compound & symmetry & system & method & remark & result \\
\hline
amorphous In-Ga-Zn oxide (In:Ga:Zn = 1:1:2) & - & O atom (bonded to 1 In, 1 Ga and 1 Zn; 3.45 Å from the defect) at interstitial H (charge +1; as a hydroxyl; nearest metals Ga at 2.4 Å, Zn at 2.5 Å, Zn at 2.6 Å, Zn at 2.8 Å and Ga at 2.9 Å) & r2SCAN & not checked against measurements; a learned potential made the glass; without the cell's charged background, about 0.2 eV higher per unit of positive charge; with the core hole its sign may differ & ΔEB(O 1s, initial state) with respect to the pristine-film O average 0.47 eV; initial-state O 1s core-level binding energy shift relative to the same atom in the defect-free structure 0.12 eV \\
wurtzite aluminium nitride & P6_3mc & Sc substitutional on Al (Sc_Al), charge state 0 & r2SCAN & such values missed their lab check & average change in nitrogen 1s binding energy from its perfect-crystal value for 3 atoms 2.0 Å from the defect center (initial-state approximation) -0.26 eV; initial-state ΔBE(N 1s) vs. defect-free crystal (single atom at r = 2.1 Å from defect center) -0.11 eV; initial-state ΔBE(N 1s) vs. defect-free crystal (single atom at r = 3.0 Å from defect center) 0.29 eV; average change in nitrogen 1s binding energy from its perfect-crystal value for 2 atoms 3.6 Å from the defect center (initial-state approximation) 0.08 eV \\
the aqueous cleavage of the Si-O bond of Si(OH)2-O in the ring Si(OH)2O(Si(OH)2O)3 (a cluster model of SiO2) by acid hydrolysis with H3O⁺ & - & 3 further explicit waters, etchant at 1 mol/L, associative path & ωB97M-V/SMD//B3LYP-D4 & this method missed its lab check; probably too high, as the hydronium must stay beside the bond & ΔG(separated reactants → reactant complex) at 25 °C 17.4 kJ/mol; G_rel of the 1st intermediate (adduct, T = 25 °C, referenced to separated reactants) 71.0 kJ/mol; ΔG(separated reactants → adduct Int2) at 25 °C 79.5 kJ/mol; Gibbs energy of the third activated complex (breaking of the Si-O bond and transfer of H) minus that of the separated reactants at 25 °C 83.0 kJ/mol; product-complex free energy at 25 °C, referenced to the free reactants 40.6 kJ/mol \\
pristine (110) facet of W & - & ordered monolayer of the sulfonic acid C4H10O3S (R-SO3H → RSO3* + ½ H2, R = butyl), molecules packed at 3.54 per nm², 1 to a cell & rev-vdW-DF2 & this kind of calculation missed its lab check & coating thickness t (highest atom of the surface before coating to highest atom of the monolayer, H ignored) 5.9 Å \\
gaseous P(SiH3) & - & name: (silyl)phosphorus & ωB97M-V//ωB97X-D3(BJ) & - & ground-state 2S + 1 value 3 \\
hexagonal molybdenum monophosphide & P-6m2 & freestanding (0001) thin film (t = 1.75 nm), 11-atomic-layer slab, Mo termination on both surfaces, ordered H overlayer adsorbed on the upper one at a coverage of 5.5 atoms/nm², 300 K, current ∥ [1-100] & PBEsol on rescaled r²SCAN geometries & not checked against measurements & conductance per unit width in the ballistic limit (Fermi energy shifted by -0.2 eV) 14.2 G₀/nm; conductance per unit width in the ballistic limit (Fermi energy shifted by -0.1 eV) 13.0 G₀/nm; conductance per unit width in the ballistic limit (Fermi energy shifted by +0.1 eV) 13.1 G₀/nm; conductance per unit width in the ballistic limit (Fermi energy shifted by +0.2 eV) 13.2 G₀/nm \\
RuSi & Pm-3m & (110) surface & optB88-vdW//rev-vdW-DF2 & not checked against measurements & surface energy σ 1.64 J/m2 \\
CHCCHCHC* → CCHCHC* + CH* on the Si-terminated C49-TiSi2(021) surface (a < c < b) & - & - & r²SCAN+rVV10//rev-vdW-DF2 & the same calculation in rev-vdW-DF2 missed its lab check; the barrier may be too low, as DFT didn't follow the whole path & activation energy from the adsorbed reactant 1.62 eV \\
Te-substituted Pca2₁ HfO2, 6.25% of cation sites & - & no applied stress, one quasirandom Hf30Te2O64 supercell, single-domain homogeneous reversal by way of the T phase (P4_2/nmc) & r²SCAN+rVV10 & the tetragonal structure is distorted & V/N_cation at the transition state 33.85 Å³; calculated E_gap (at the transition state) 3.87 eV \\
gas-phase reaction WCl(NH2)5 → W(NH2)5 + Cl & - & - & PBE0-D3(BJ) & - & bond dissociation enthalpy at 298 K 270.2 kJ/mol; entropy of reaction at 298 K and 1 bar 152 J/(mol K) \\
PF3 adsorbed on the Al(CH3)-precovered (4.9 nm⁻²), Al/Ni-terminated NiAl(110) surface & - & slab area 1.64 × 10⁻¹⁴ cm² per cell & rev-vdW-DF2 & this method missed its lab check on clean surfaces & adsorption energy, with more negative values meaning stronger binding -1.10 eV \\
gas-phase dissociative electron attachment e⁻ + SeH(tBu) → Se(tBu)⁻ + H & - & - & PBE0-D3(BJ)//ωB97X-D3(BJ) & not checked against measurements & thermodynamic threshold energy at 0 K 1.33 eV \\
first transition state in the aqueous cleavage of the Ge-Ge bond of Ge(GeH3)(OH)2-GeH3 (a cluster model of germanium) by water & - & 3 further explicit waters, in pure water, associative path; at this point: Ge-O forms and H transfer & ωB97M-V/SMD//B3LYP-D4 & - & Wiberg bond index of the Ge–Ge bond to the leaving group 0.94; IAO partial charge of the central Ge 0.91 e; partial charge on the leaving germanium from intrinsic atomic orbital analysis 0.25 e; Ge-O WBO (bond being formed) 0.55 \\
amorphous TiO2 with 4.1 OH per nm² & - & reaction O-H* + HfCl4 → O-HfCl3* + HCl at a full inhibitor layer of trimethoxy(propyl)silane (bound by Si(nPr)(OMe)3 + H* → SiC5H13O2* + CH4O; 2.0 per nm²), less one molecule per cell,, 1.46 nm² cell, gas at 10 Pa & transition-state theory on optB88-vdW//r²SCAN+rVV10 & not checked against measurements; an unconfirmed saddle; one patch of a glass that a learned potential made; with estimated vibrations & Arrhenius activation energy for reaction from the adsorbed state (250 °C) 0.61 eV; log10 of the first-order rate constant for reaction of the adsorbed species, in s⁻¹, at 250 °C 7.3; log10 of the backward rate constant (s⁻¹) at 250 °C 12.2; log10 of the reactive sticking coefficient at 250 °C 0.0 \\
tetragonal zirconium(IV) oxide & P4_2/nmc & Li substitutional on Zr (Li_Zr) & r2SCAN & - & shortest Li–O bond length, q = +2 1.84 Å; Li displacement from the ideal lattice site, charge state +2 0.72 Å \\
Si(100)(2×1) saturated with one NH2/H pair per dimer (all NH2 on one side of the row) & - & reaction NH2* + aniline → NHPh* + NH3, 1.18 nm² of surface per supercell & r²SCAN+rVV10 & not checked against measurements & reaction energy with the products still adsorbed, referenced to the separated reactants -0.56 eV; net reaction energy with reactants and products at infinite separation -0.21 eV; by-product desorption energy 0.35 eV \\
gaseous RuO2F & - & name: fluorodioxoruthenium & ωB97M-V//ωB97X-D3(BJ) & not checked against measurements & AEA 3.21 eV; vertical detachment energy of the anion 3.42 eV \\
cubic gold dialuminide & Fm-3m & bound H–vacancy pair, with the vacancy on the Au site,, H coordinated by 4 Al & r²SCAN+rVV10 on rescaled r²SCAN geometries & not checked against measurements & ZPE-uncorrected E_bind(H_i–vacancy) with attraction taken as positive 0.93 eV; H–vacancy binding energy (relative to interstitial H, positive for attraction, with r2SCAN ZPE correction) 1.02 eV \\
gaseous BBr2(SH)⁻ & - & doublet, anion of: dibromo(sulfanyl)borane & ωB97X-D3(BJ) & - & B Hirshfeld charge -0.16 e; Hirshfeld net atomic charge on each bromine -0.29 e; Hirshfeld (stockholder) charge of the sulphanyl (SH) ligand -0.26 e; spin population (Hirshfeld) of the boron atom 0.64; spin population (Hirshfeld) of each bromine atom 0.11; Hirshfeld spin population on the sulfanyl ligand 0.15 \\
amorphous In-Ga-Zn oxide (In:Ga:Zn = 1:3:2) & - & In atom (bonded to 6 O at 2.14 to 2.26 Å), defect-free, quenched sample 2 & LAK on r²SCAN geometries & such values missed their lab check, which had only other elements; a learned potential made the glass & C_Q(¹¹⁵In) 116 MHz \\
zinc-blende InP & F-43m & Ga on P's site, net spin 2 μB at charge 0 and 1 μB at charge -1 & HISS & the spin is unsure & offset ΔQ of the potential energy curve minima for charge states 0 and -1 3.05 amu^½ Å; maximum ionic displacement between the 0 and -1 charge states 0.13 Å \\
ABC-type thermal ALD of Ir on Ir(111) (A = IrH(PF3)4, B = CH3CH2I, C = H2) & - & doses: 10 Pa for 2 s then 100 Pa for 10 s then 100 Pa for 10 s, with 5 s purges & a mean-field microkinetic model on r²SCAN+rVV10//rev-vdW-DF2 (worse than guessing on published processes) & this model missed its lab check; unlimited, CVD-like growth from an endless supply of gas, with solid C favoured & net growth per cycle (GPC) of Ir at 100 °C 0.22 atoms/nm² \\
TiC & Fm-3m & Mn migration by the interstitial mechanism & RPBE on r²SCAN geometries & not checked against measurements & 3D migration barrier 0.50 eV; E_sol of Mn at the highest saddle point (μ_Mn = E_bulk) 6.46 eV \\
gas-phase ion-pair formation e⁻ + SiMe2F → SiMe2⁺ + F⁻ + e⁻ & - & - & ωB97M-V//ωB97X-D3(BJ) & not checked against measurements & thermodynamic threshold energy at 0 K 9.79 eV \\